DFT results

When CaB4O7 (calcium tetraborate) (R-3, No. 148) (gap: G0W0) is calculated with the Bethe-Salpeter equation (on r2SCAN's bands), the E_b^BSE (lowest singlet exciton) is 1.082 eV, the energy offset ΔE of the lowest optically bright exciton from the lowest singlet state is 0.000 meV, the splitting between the lowest singlet and the first non-dark singlet is 0.000 meV, the first bright exciton's total oscillator strength is 0.31 per nm³, the lowest bright exciton oscillator strength for optimally polarised light is 0.5 per nm³ and the ΔE_ST is 197.3 meV. We ran r2SCAN with independent particles and r2SCAN's gap, where absorption reaches 1 per μm on CdSrO2 (P63mc, No. 186) (remark: by direct transitions alone, 0.07 eV above the indirect gap) and found that its photon energy at which the absorption coefficient reaches 1 μm⁻¹ is 1.73 eV. When LuNaKF5 (Ama2, No. 40) is calculated with r2SCAN+rVV10, the magnetic moment per atom is 0.00 μ_B/atom. We ran HSE06 on BiBaRb (P63/mmc, No. 194) and found that its calculated smallest direct gap is 0.50 eV.